First-principles data

Na2Li2TiS2O2 (C2/m), at a pressure of 16 GPa by GGA-PBEsol => atomic volume 11.3 Å3/atom
Ca2Rh (I4/mmm) by HSE => atomic volume 27.3 Å3/atom
CsScTe2 (Ama2) by GGA-PBEsol => atomic volume 47.6 Å3/atom
LiTbNiSn (F-43m) by GGA-PBEsol => mass density 8.401 g/cm³, mean nearest-neighbour (NN) spacing 2.804 Å, lattice parameter a 6.474 Å, mean distance d_avg of the 8 nearest atoms from the Tb site 2.804 Å
NiCr2TiO6 (R3) by PET-OMat-S (machine-learned potential) => Hill-averaged shear modulus GH 95.16 GPa, Hill-averaged Young's modulus 244.3 GPa, c11 322.6 GPa, c12 136.1 GPa, c13 124.8 GPa, c33 283.9 GPa
ordered LiIn0.5Ga0.5Se2 (I-42m) by SOGGA => formation energy per atom -0.71 eV per atom
MoSi4C5 (R3m), under biaxial strain of +0.5% in the (0001) plane by GFN1-xTB (tight binding) => DOS near EF (about ±0.2 eV) 0.160 states/eV per atom
ScCu7O12 (Im-3), -1.5% biaxial strain in the (110) plane by PBEsol+DMFT => long-time d-shell moment in the paramagnet (maximum over sites) 0.152 μ_B, max. instantaneous d moment 0.995 μ_B, ratio of the quasiparticle effective mass to the band mass 1.357
C6H6In2F2S4 (P-1), at 1 GPa by HSE06+D3 => calculated bandgap 4.18 eV
LaPdSi2 (Cmcm), under biaxial strain of +1.5% in the (001) plane by HSE (remark: doubtful: the k-mesh, or the interpolation on it, may be too coarse) => DOS near EF (about ±0.2 eV) 0.348 states/eV per atom
tantalum arsenide (Cmcm) by r²SCAN => atomic volume 17.0 Å3/atom
BaBiCuSe3 (Cmcm) by r²SCAN (remark: doubtful) => conduction-band effective mass 0.28 mₑ
Cd3PCl3 (Pm) by PET-OMat-S (machine-learned potential) => bulk elastic modulus 18 GPa
ZnSeO4 (I41/a) by GGA-PBEsol (remark: doubtful: it relaxed to a cell whose proportions differ from the given one's by over 8%) => formation energy per atom -0.91 eV per atom [measured: ZnSeO4 (phase not stated): formation enthalpy = -674 kJ/mol, or -1.16 eV/atom]
L12 TiCo3 (Pm-3m), under biaxial strain of +1.5% in the (110) plane by GGA-PBEsol => total magnetic moment per atom 0.68 Bohr magnetons per atom
vanadium diselenide (P-3m1), spins antiparallel between neighbouring (0001) planes by AM05+SOC (remark: doubtful: it includes the strain energy of another functional's geometry) => total energy referenced to the ferromagnetically initialised calculation -1.02 meV per V atom
TiS2O6 (P-3m1), on the lattice of ZrS2O6 by DD-RSH-CAM => threshold energy for strong absorption (10 per micrometer) 4.468 eV, 589 nm reflectivity 10.97 %, refractive index at a wavelength of 589 nm 1.991, extinction coefficient κ (λ = 589 nm) 0.000, refractive index at a wavelength of 193 nm 1.962, extinction coefficient κ (λ = 193 nm) 2.385
MoCo4Al5 (P4/mmm), under biaxial strain of +1.2% in the (001) plane by r²SCAN => DOS near EF (about ±0.2 eV) 0.581 states/eV per atom, energy relative to the unstrained structure 3.382 meV atom⁻¹, half-trace of the in-plane stress tensor (compression negative) 3.825 GPa
ordered CdS0.25Se0.5Te0.25 (P-4m2), +1% strain along the [001] axis, no transverse cell relaxation by GGA-PBEsol => calculated smallest direct gap 0.383 eV
K2NaYCl6 (R-3), -1.5% biaxial strain in the (0001) plane by vdW-DF3-opt2 => calculated bandgap 5.20 eV
Nb5Se3S (Cm) by optPBE-vdW => atomic volume 18.8 Å3/atom
Cs2CdSnTeSe3 (Cm) by HSE => calculated bandgap 2.51 eV
Hf3VCo4 (P4/mmm) by GGA-PBEsol => mass density 12.01 g/cm³, mean nearest-neighbour (NN) spacing 2.625 Å, lattice parameter a 3.065 Å, lattice parameter c 12.10 Å, average Co-site bond length (first coordination sphere) 2.643 Å
Nb3Sb2 (R-3m), at a pressure of 2 GPa by r²SCAN => calculated bandgap 0.00 eV